Computed values

When Sr4PCl5 (Immm) is calculated with r2SCAN+rVV10, the mean electron mass is 0.52 m_e.